r²SCAN predicts that HgHf₃C₂ (P6₃/mmc) has a shear modulus G of 105 GPa and a Young's modulus of elasticity of 260 GPa. the study of a defect (r2SCAN+rVV10, against HSE06's band edges) predicts that As on Se's site in LiZn10GaGe8Se16S12 (C2) has a defect formation energy E_f (EF at midgap, most favorable chemical potentials) of 1.31 eV. HSE06 gives AlNaSe₂ (Pna2₁) a calculated minimum direct band gap of 3.82 eV and a calculated fundamental gap including spin–orbit effects of 3.70 eV. HSE06 gives TaPtAl (F-43m) a calculated minimum direct band gap of 1.21 eV and a calculated fundamental gap including spin–orbit effects of 1.12 eV. r²SCAN predicts that AlCdAsS (Pmn2₁) has a bulk elastic modulus of 67 GPa. r²SCAN gives InIr₃Ca₃ (Cmcm) a magnetic moment per atom of 0.00 μB/atom. r²SCAN gives Li2Mg3W5N10 (R3m) a calculated energy gap of 0.00 eV. HSE06 gives K₃DyAs₂O₈ (P3̄m1) (remark: 4f moments left out) a magnetic moment per atom of 0.00 μB/atom. r²SCAN gives Al₄₇Mo₇Ti₁₀ (Pmmm) a density ρ of 4.11 g/cm3, a signed distance to the hull of all other phases (positive above) of 30 meV per atom, an atomisation energy per atom of 4.37 eV/atom and a D(EF) of 0.39 per eV per atom. r²SCAN gives Th₃La₅Ge₆ (P1) a magnetic moment per atom of 0.00 μB/atom. HSE06 predicts that NiAs-type MgTe (P63/mmc) has a calculated minimum direct band gap of 2.74 eV and a calculated fundamental gap including spin–orbit effects of 1.24 eV. In the lab, MgTe (phase not stated) shows a band gap of 3.49 eV. In the lab, MgTe (zincblende, F-43m) shows a band gap of 3.4 eV (direct, low temperature). PBE0 predicts that Sr16AuHf7O32 (P2/m) has a V/N of 15.2 Å³/atom. HSE06 predicts that LiNaK₆Si₈ (P2₁3) has a calculated minimum direct band gap of 2.22 eV, a density ρ of 1.67 g/cm3 and a signed distance to the hull of all other phases (positive above) of 5 meV per atom. r2SCAN+rVV10 gives kesterite SnCdAg₂S₄ a V/N of 24.2 Å³/atom. HSE06 gives Sc₅La₃O₁₂ (Pm) a calculated energy gap of 5.81 eV. r²SCAN gives Li2Y14IrO14I7Br12 (P-1) a shear modulus G of 21 GPa and a Young's modulus of elasticity of 50 GPa. r²SCAN predicts that PdRb₂GeO₄ (P2₁) has a density ρ of 4.83 g/cm3, a signed distance to the hull of all other phases (positive above) of 41 meV per atom and an atomisation energy per atom of 4.11 eV/atom. HSE06 gives Zn3BeSe4 (P-4m2) a calculated minimum direct band gap of 2.94 eV. r²SCAN predicts that a (100) slab of Sn₁₃Co₂ (P1̄) (treated as non-magnetic) has a surface energy of 0.48 J/m^2. r²SCAN gives a (111) slab of beta-ZrSi a work function of 4.12 eV. r2SCAN+U predicts that MoW₂Fe₂O₁₂ (Pbcn) has a site magnetic moment (max.) of 4.04 Bohr magnetons, a Js of 0.00 T and an energy of the lowest non-ferromagnetic order relative to the ferromagnetic state of -6 meV per magnetic atom. r²SCAN gives In₄Ga₃O₁₃As (R3̄) a magnetic moment per atom of 0.00 μB/atom. r²SCAN gives Ba6Ti5OS15 (C2221) a bulk elastic modulus of 51 GPa. PET-MAD, on structures that it relaxed and DFT didn't predicts that a (101̄0) slab of AlNiLa₃S₇ (P6₃) (remark: on (10−10), C next to Ni, H to S) has a dissociative adsorption energy of CH₄ with fragments on neighboring sites, relaxed and evaluated with a machine-learned potential of 0.72 eV.